According to LDA, the point defect Ni_{Ga} in hexagonal GaN (substituted fraction x = 1/18) has a calculated gap between filled and empty levels of 0.492 eV. According to r2SCAN+rVV10, the point defect Rh_{Hf} in monoclinic HfS3 (space group P21/m, monoclinic) (substituted fraction x = 1/8) has a net spin moment of the cell of 1 μB and a largest spin moment on one atom of 0.130 μB. At the HSE06 level, Pb4Sn2S2Te3Se (space group Cm) shows a formation energy of -0.43 eV/atom. According to PET-MAD-S 1.6 (machine-learned potential), MgVRu2 (space group P4/mmm) has a formation energy of -0.29 eV/atom. At the HSE06 level, monoclinic SnCdO2 (space group P21/m, monoclinic) shows a calculated smallest direct gap of 1.971 eV. According to r2SCAN+rVV10, a (101)-oriented tetragonal CuRh5Fe4 surface (space group P4/mmm, tetragonal) (11.7 Å thick layer) has a work function of 4.11 eV. At the r²SCAN level, monoclinic La6SbBiAs4 (space group C2, monoclinic) shows a density of states within about 0.4 eV of the Fermi level of 0.134 states/eV per atom. According to PBEsol, tetragonal Rh4CrTi5 (space group P4/mmm, tetragonal) has a calculated band gap of 0.00 eV. At the r²SCAN level, the neutral point defect N_{i} in trigonal InSc2Y3N6 (space group P-3m1, trigonal) (relative to the pure elements, supercell of 36 atoms) shows a formation energy of 2.64 eV. At the mBEEF level, the neutral point defect V_{Ca} in trigonal PbCa2I6 (space group P-31m, trigonal) (relative to the pure elements, supercell of 27 atoms) (remark: doubtful: it includes the strain energy of another functional's geometry) shows a formation energy of 7.05 eV. According to HSE12s, a (100)-oriented tetragonal PdBaGe3 surface (space group I4mm, tetragonal) (9.1 Å thick layer) has a work function of 3.73 eV. According to PBEsol, the (11-20) surface of CaZnPH (space group R-3m) (6.0 Å film) has a calculated band gap of 0.87 eV. According to PBEsol, monoclinic Pd2Ba3Ge4 (space group C2/m, monoclinic) has a volume of 26.2 Å³/atom. At the PET-MAD-S 1.6 (machine-learned potential) level, orthorhombic Mg2Pb2SnSe2Te3 (space group Imm2, orthorhombic) shows a highest zone-centre vibration of the computed cell of 226.6 cm⁻¹. At the PBEsol level, the point defect Bi_{As} in tetragonal InAg2AsTe4 (space group I-4, tetragonal) (substituted fraction x = 1/4) shows a substitution energy of -0.54 eV. At the r²SCAN level, a (10-10)-oriented hexagonal GaMg2 surface (space group P-62m, hexagonal) (13.4 Å thick layer) shows a calculated band gap of 0.00 eV. At the B3LYP level, InSb2Se3 (space group P-3m1) shows a calculated gap between filled and empty levels of 0.023 eV. According to PBEsol, a neutral In vacancy (4-fold site) in In2GaAlO6 (space group P1) (30-atom cell) has a calculated widest gap near the Fermi level of 0.921 eV and a calculated gap between filled and empty levels of 0.073 eV. According to HSE06, the (100) surface of Cs2RhF4Cl2 (space group I4/mmm) (13.8 Å film) has an ionization potential of 7.55 eV. At the r²SCAN level, the (010) surface of LuSeO3F (space group P21/m) (3.4 Å film) shows a surface energy of 0.63 J/m2. At the optPBE-vdW level, monoclinic Ag8Ca3Sr (space group C2, monoclinic) (remark: doubtful: it includes the strain energy of another functional's geometry) shows an energy of mixing from CaAg2 and SrAg2 in the Imma structure of 4.737 meV/atom. According to LDA, a nanosheet of monoclinic In2Po5 (space group C2/m, monoclinic) (1 layer thick) has a hole mass (harmonic mean over directions) of 0.941 m_e. According to vdW-DF-cx, GaAl4PAs4 (space group Imm2) has a calculated smallest direct gap of 1.487 eV. At the r²SCAN level, trigonal Ag7AuCu (space group P312, trigonal) shows a density of states within about 0.4 eV of the Fermi level of 0.242 states/eV per atom, a shear modulus (Hill average) of 27.23 GPa, a Young's modulus (Hill average) of 75.61 GPa, an energy of mixing from Au2Ag7 and Cu2Ag7 in the P-31m structure of -7.290 meV/atom, a Poisson's ratio (Hill average) of 0.389 and a longitudinal speed of sound in a polycrystal of 3.650 km/s.